Computed values

Bi2SbTe6Y [P4/mmm] / r²SCAN+rVV10 / formation energy from the elements -0.31 eV/atom
B28C3 [P1], start: r²SCAN / G0W0@r²SCAN / lowest direct Eg^QP (G0W0 from r2SCAN) 2.38 eV / r2SCAN-based G0W0 direct–fundamental gap difference 0.00 eV
Gd2S3-type Y2O3 [Pnma] / DD-r²SCANH with spin-orbit coupling / computed E_gap 5.18 eV [experimental value: Y2O3 (Ia-3): band gap 5.5 eV]
CrNiO2 [P2_1/m] / r²SCAN+U / magnetization M 0.50 Bohr magnetons per atom
Ni3S4Zn [Pca2_1] / r²SCAN+rVV10 / magnetization M 0.00 Bohr magnetons per atom
B4C3Ti3W2 [P-6m2] / r²SCAN / shear modulus 233.9 GPa / modulus of elasticity 553 GPa
Ge3MoO9 [P1] / r²SCAN / density ρ 4.94 g/cc / formation energy ΔEcp relative to the most competing phases 125 meV atom⁻¹ / cohesive energy per atom 5.07 eV/atom
AsCs5I3K [C2/m] / r²SCAN+rVV10 / density ρ 3.85 g/cc / formation energy ΔEcp relative to the most competing phases 38 meV atom⁻¹ / cohesive energy per atom 2.46 eV/atom
K2AgVS4 [Fddd] / HSE / formation energy from the elements -1.05 eV/atom
CoMn3(100) [Cmcm] / r²SCAN / surface energy 1.98 J m⁻²
HMnNiO6Te [P2_1] / r²SCAN+U / formation energy from the elements -1.40 eV/atom
SnV6Zn [P4/mmm] / r²SCAN / computed Eg^dir 0.10 eV
LiNaO2 [Cmme] / r²SCAN / volume 10.6 Å³ per atom
Ca4Cu2Fe2O9 [Pmc2_1] / r²SCAN+U / magnetization M 0.00 Bohr magnetons per atom
Hf2O5Ti [Amm2] / r²SCAN+U / formation energy from the elements -3.27 eV/atom
O4SrZn3 [Pmn2_1] / r²SCAN / volume 13.6 Å³ per atom
Br8Gd4H3K [Pmm2] / r²SCAN (remark: the magnetic order is undecided) / magnetization M 0.00 Bohr magnetons per atom
As4Ni3Ti2 [Pm] / r²SCAN+rVV10 / density ρ 7.29 g/cc / formation energy ΔEcp relative to the most competing phases 23 meV atom⁻¹ / cohesive energy per atom 4.75 eV/atom / D(EF) 0.53 per eV per atom
AlGeBi [I4/mmm] / r²SCAN+rVV10 / formation energy from the elements 0.22 eV/atom
Co3Ni4 [Cmcm] / r²SCAN / volume 10.6 Å³ per atom
Co4PtRh5 [Amm2] / r²SCAN / magnetization M 1.26 Bohr magnetons per atom
Ni7S16 [R-3] / r²SCAN / volume 15.8 Å³ per atom
phosphorus pentasulfide [Cc] / r²SCAN+rVV10 / magnetization M 0.00 Bohr magnetons per atom
B2NTaTi [P3m1] / GGA-PBEsol / computed E_gap 0.00 eV
CrNaTe2 [P-3m1] / r²SCAN / density ρ 5.20 g/cc / formation energy ΔEcp relative to the most competing phases -48 meV atom⁻¹ / cohesive energy per atom 3.04 eV/atom
BiMn2Sb [P4mm] / r²SCAN / formation energy from the elements 0.14 eV/atom
CrMnTe3Zn [P4mm] / r²SCAN+rVV10 / computed E_gap 0.00 eV
TiGeMoO6 [P42nm] / r²SCAN+U / magnetization M 0.00 Bohr magnetons per atom
MgO2V [I4_1/amd] / r²SCANh / site magnetic moment (max.) 2.18 Bohr magnetons / saturation magnetization 0.00 T / min(E_non-FM) − EFM -249 meV per magnetic atom
Bi2FeO5 [I41/a] / r²SCAN+U+rVV10 / site magnetic moment (max.) 3.94 Bohr magnetons / saturation magnetization 0.00 T / min(E_non-FM) − EFM -75 meV per magnetic atom
HfTaOs4Al2 [P4/mmm], (113) surface / r²SCAN / work function Φ 4.46 eV
Al5Cu4O10Pd [C2/m] / r²SCAN / shear modulus 91 GPa / modulus of elasticity 235 GPa